With r²SCAN, we obtain for an In atom (bonded to 5 O; 3.18 Å from the defect) at an O vacancy holding two H (charge +2; as one H on metal and a hydroxyl; the missing O was bonded to 3 In and 1 Ga; nearest metals In at 2.1 Å, In at 2.2 Å, Ga at 2.3 Å, In at 2.4 Å and Ga at 3.4 Å) in non-crystalline InGaZnO₄ (remark: such values missed their lab check, which had only other elements; a learned potential made the glass) a ¹¹⁵In NQCC (C_Q) of 190 MHz and a ηQ of 0.76.
Calculations on an O atom (neighbours Zn at 2.07 Å (which has 5 O), In at 2.12 Å (5 O), Zn at 2.13 Å (4 O), In at 2.19 Å (5 O); 2.44 Å from the defect) at an O vacancy holding one H (charge +1; as H on metal; the missing O was bonded to 1 In and 3 Zn; nearest metals Zn at 1.8 Å, In at 2.1 Å, Zn at 2.4 Å, Zn at 2.4 Å and In at 3.6 Å) in amorphous In-Ga-Zn-O (In:Ga:Zn = 5:1:6) with r²SCAN (remark: not checked against measurements; a learned potential made the glass; without the cell's charged background, about 0.2 eV higher per unit of positive charge; with the core hole its sign may differ) yield an O 1s binding energy shift without final-state effects, relative to the O average in the defect-free film of 0.19 eV and an O 1s binding energy shift in the initial-state approximation, relative to the same atom without the defect of 0.55 eV.
Calculations on the band of the N-H stretch of NH bonded to three Ga (one mode per cell) at the reacting site before the step H* + H* → H2(g) (at two bonded surface atoms (Ga-H and N-H)) on otherwise clean GaN(10-10) (1.3 nm² cell) with PBEsol (remark: not checked against measurements; rough, from few k-points) yield a total in-plane IR intensity per cell (both components added) of 0.0 km/mol.
Calculations on NH₂ on unpassivated, bare Pt(111) (intact molecule, surface coverage 0.94 nm^-2) with r²SCAN+rVV10 (remark: the program warned about an electronic state) yield a Q_Bader(adsorbate), net of -0.14 e, a work function change upon adsorption of -0.61 eV and an absolute value of the Hirshfeld magnetic moment on the adsorbate of 0.00 μ_B.
With optB88-vdW//rev-vdW-DF2, we obtain for the dissociation of adsorbed CH₃CCH₂ into adsorbed CH₃CCH and H on Mo(110) (remark: the same calculation in rev-vdW-DF2 missed its lab check; no saddle, as the path falls straight to the products; the top lies below the separated reactants or products) a peak energy of the proposed reaction pathway with respect to the adsorbed reactant of -0.02 eV.
With optB88-vdW//rev-vdW-DF2, we obtain for the reaction CH2CH2CHC* → CHCH2CHC* + H* on Rh(211) (remark: the same calculation in rev-vdW-DF2 missed its lab check) an activation barrier relative to the adsorbed reactant of 0.50 eV.
Calculations on the gas-phase dissociative electron attachment e⁻ + MoCl4(OtBu) → MoCl3(OtBu) + Cl⁻ with B2GP-PLYP-D3(BJ)//ωB97X-D3(BJ) (remark: not checked against measurements) yield a thermodynamic threshold energy at 0 K of -0.92 eV.
With r²SCAN, we obtain for B at an interstitial site in 4H-silicon carbide (P6₃mc) (4H polytype, charge +1, atom: B with 3 C at 1.74 Å and 6 Si at 2.21 to 2.27 Å, part of the defect) a B Bader charge q (ground state) of 0.70 e.
Calculations on Ti at the (112̄4)[11̄00] symmetric tilt boundary in hexagonal close-packed Ru (Ru-site substitution, solute areal density 3.1 nm⁻²) with LAK + Landauer transport (remark: the same calculation in r2SCAN missed its lab check on pure metals' clean boundaries; may not be converged) yield a solute contribution to the specific grain boundary resistance of -0.039 fΩ m², a RA product of 0.710 fΩ m², a mean electron reflectivity of 55.6 % and a Landauer conductance per unit area of 0.7840 ×10¹⁵ S/m².
With ωB97X-D3(BJ), we obtain for the prereaction complex for the ligand exchange Rh(CH₂CHCH₂)(CO)₂(g) + Zn(C₂H₅)₂(g) → Rh(C₂H₅)(CO)₂(g) + Zn(CH₂CHCH₂)(C₂H₅)(g) (spin-zero state) a distance between the Zn and C atoms that become bonded in the reaction of 3.32 Å and a Zn-C Mayer bond order (bond formed by the reaction) of 0.00.
Calculations on a Zn atom (bonded to 4 O; 2.52 Å from the defect) at interstitial H (charge +1; as a hydroxyl; nearest metals Zn at 2.2 Å, Zn at 2.5 Å, Zn at 2.5 Å, In at 2.7 Å and Zn at 3.1 Å) in amorphous In-Ga-Zn-O (In:Ga:Zn = 1:1:2) with LAK on r²SCAN geometries (remark: such values missed their lab check; a learned potential made the glass) yield a C_Q (e²qQ/h) of ⁶⁷Zn of -10.2 MHz.
With r²SCAN ΔSCF on r²SCAN+rVV10 geometries, we obtain for an N atom (in C4H11HfN2; bonded to 2 C and Hf, and to Hf of the surface; N-C 1.46 to 1.48 Å, N-Hf 2.15 Å, N-surface Hf 2.27 Å) of the adsorbed product of the step O-Hf(NMe2)3* → O-Hf(NMe2)(NMeCH2)* + HNMe2 (earlier: Hf(NMe2)4 binds at O-H and loses NMe2 as HNMe2) on hydroxylated monoclinic HfO2(-111), with 2.3 terminal OH and 2.3 bridging OH per nm² (coverage 0.76 per nm²) (remark: not checked against measurements; the product may have lower forms) a ΔEB(N 1s) vs. N bonded to 2 C and 1 Hf in Hf(NMe2)4(g) of -0.13 eV, an initial-state term of ΔEB(N 1s), referenced to N coordinated to 2 C and Hf in the free Hf(NMe₂)₄ molecule of 1.05 eV and an electronic relaxation contribution to the nitrogen 1s core-electron binding energy shift relative to N bound to 2 C and Hf in gas-phase Hf[N(CH3)2]4 of -1.18 eV.